{"compound": "InAl3SbAs3", "space_group": "P3m1", "method": "AM05", "calculated electronic band gap [eV]": 0.54}
{"compound": "CSe2", "space_group": "P6_3/mmc", "method": "HSE06", "calculated electronic band gap [eV]": 0.00}
{"compound": "NbReSe4", "space_group": "Pm", "method": "PBEsol+SOC", "calculated electronic band gap [eV]": 0.55}
{"compound": "CsCaSbCl6", "space_group": "P312", "system": "+1% biaxial strain in the (0001) plane, other dimensions held", "method": "LDA", "remark": "doubtful: it relaxed to a cell whose proportions differ from the given one's by over 8%", "calculated electronic band gap [eV]": 3.10}
{"compound": "SnGeSi6", "space_group": "I-4", "system": "-1.2% biaxial strain in the (100) plane", "method": "HSE06", "calculated electronic band gap [eV]": 0.92}
{"compound": "IrCo6Pt", "space_group": "P-6m2", "method": "LDA", "calculated electronic band gap [eV]": 0.00}
{"compound": "BaAgN", "space_group": "C2/c", "system": "+2.4% uniaxial strain along [010], other dimensions held", "method": "PBE0", "calculated electronic band gap [eV]": 1.89}
{"compound": "L12 TiAl3", "system": "-1.5% biaxial strain in the (001) plane", "method": "r²SCAN", "calculated electronic band gap [eV]": 0.00, "observed": "unstrained TiAl3 (phase not stated): band gap = 0 eV (metallic, no gap)"}
{"compound": "C7H3F2N", "space_group": "P21/m", "method": "r2SCAN+D3(BJ)", "calculated electronic band gap [eV]": 3.56}
{"compound": "CuAgIn2S3Te", "space_group": "Cm", "method": "sX-LDA", "calculated electronic band gap [eV]": 0.71}
{"compound": "high-temperature BaSiO3", "system": "-3.6% biaxial strain in the (100) plane", "method": "TM", "calculated electronic band gap [eV]": 4.82}
{"compound": "ZnSiN2", "space_group": "R-3m", "system": "on the lattice of ZnCN2", "method": "HSE06", "calculated electronic band gap [eV]": 0.00}
{"compound": "NaPuCO5", "space_group": "P6_3/mmc", "method": "r²SCAN", "calculated electronic band gap [eV]": 2.02}
{"compound": "Fe2Pd3Ni3", "space_group": "Pmmm", "system": "-3% biaxial strain in the (001) plane", "method": "vdW-DF", "calculated electronic band gap [eV]": 0.00}
{"compound": "La3NbO7", "space_group": "Pnma", "system": "-1.2% biaxial strain in the (100) plane", "method": "r2SCAN+SOC", "calculated electronic band gap [eV]": 3.41, "observed": "unstrained La3NbO7 (phase not stated): band gap = 3.9 eV (powder)"}
{"compound": "V2Ti2S5Se3", "space_group": "Pm", "method": "HSE06+D3(BJ)", "calculated electronic band gap [eV]": 0.00}